Simulation summary

compound	case	method	remark	vertical emission energy for radiative capture of a hole by the defect in charge state -2 [eV]	vertical photoionisation energy for hole release from charge state -1 [eV]
monoclinic HfO$_2$	Ni$_{Hf}$ center, net spin 1 μB at charge -1 and 2 μB at charge -2	DD-r2SCAN	the spin is unsure; the host also self-traps holes; such values missed their lab check	0.64	2.88